{"compound": "Fe2NiCu", "space_group": "P4/mmm", "method": "r2SCAN", "largest atomic moment [μB]": 2.94, "magnetisation [T]": 1.66, "size of the spin polarisation at Fermi level [%]": 58, "lead of parallel spins over the best other order [meV per magnetic atom]": 105}
{"compound": "cubic MgAgGa3Sb4", "space_group": "P-43m", "method": "r2SCAN+rVV10", "net magnetic moment [μB/atom]": 0.00}
{"compound": "monoclinic AlGe3N5", "space_group": "P2_1", "method": "r2SCAN", "formation energy [eV/atom]": -0.42}
{"compound": "hexagonal Li15Au", "space_group": "P-6m2", "method": "r2SCAN", "volume [Å³/atom]": 19.0}
{"compound": "monoclinic ordered Sn0.125Ge0.875P2", "space_group": "Pm", "method": "G0W0@r2SCAN", "least direct gap by G0W0 from r2SCAN [eV]": 1.82, "excess of the least direct gap over the band gap by G0W0 from r2SCAN [eV]": 0.00}
{"compound": "In4As2S3", "space_group": "P1", "method": "r2SCAN+rVV10", "formation energy [eV/atom]": -0.55}
{"compound": "rhombohedral LiIn4As3", "space_group": "R-3m", "method": "r2SCAN+rVV10", "bulk modulus [GPa]": 40}
{"compound": "tetragonal CaPd4Si2", "space_group": "P4_2/mnm", "system": "(201) surface", "method": "r2SCAN", "surface energy [J/m2]": 1.35}
{"compound": "monoclinic W4O11I2", "space_group": "C2/c", "method": "r2SCANh", "calculated band gap [eV]": 0.88}
{"compound": "orthorhombic Ti4Mn5NiGe2", "space_group": "Amm2", "method": "r2SCAN", "formation energy [eV/atom]": -0.36}
{"compound": "triclinic copper(II) metasilicate", "space_group": "P-1", "method": "r2SCAN+U", "density [g/cm³]": 4.14, "energy above competing phases [meV/atom]": 42}
{"compound": "Zn2ScF7", "space_group": "P-1", "system": "no spin", "method": "r2SCAN", "formation energy [eV/atom]": -3.24}
{"compound": "monoclinic SrMo5O8", "space_group": "P2_1/c", "method": "r2SCAN", "calculated band gap [eV]": 0.24}
{"compound": "orthorhombic Mn5AgAs2", "space_group": "Pmmn", "method": "r2SCAN+rVV10", "volume [Å³/atom]": 15.6}
{"compound": "LaPtNbO6", "space_group": "Pc", "method": "r2SCAN", "formation energy [eV/atom]": -2.44}
{"compound": "YNbCo", "space_group": "R-3m", "method": "r2SCAN", "net magnetic moment [μB/atom]": 0.00}
{"compound": "monoclinic BeGa2Te2", "space_group": "Cm", "method": "r2SCAN+rVV10", "formation energy [eV/atom]": -0.32}
{"compound": "tetragonal RbLu(NO3)4", "space_group": "P-42_1c", "system": "(210) surface", "method": "r2SCAN", "surface energy [J/m2]": 0.12}
{"compound": "Be5SiB2C", "space_group": "I-4m2", "system": "(102) surface", "method": "r2SCAN", "remark": "may be polar", "surface energy [J/m2]": 1.64}
{"compound": "trigonal Cu4AlP2", "space_group": "P3m1", "method": "r2SCAN+rVV10", "calculated band gap [eV]": 0.00}
{"compound": "orthorhombic Y2Cr3Sn5", "space_group": "Cmcm", "method": "r2SCAN", "remark": "the magnetic order is undecided", "net magnetic moment [μB/atom]": 0.00}
{"compound": "orthorhombic MoCrSi", "space_group": "Pnma", "method": "r2SCAN", "largest atomic moment [μB]": 2.21, "magnetisation [T]": 0.00, "size of the spin polarisation at Fermi level [%]": 0.00, "lead of parallel spins over the best other order [meV per magnetic atom]": -77}
{"compound": "monoclinic Ga7B3", "space_group": "P2_1/m", "method": "r2SCAN", "volume [Å³/atom]": 16.4}
{"compound": "hexagonal Mn3In5O12", "space_group": "P-6m2", "method": "HSE06", "calculated band gap [eV]": 1.37}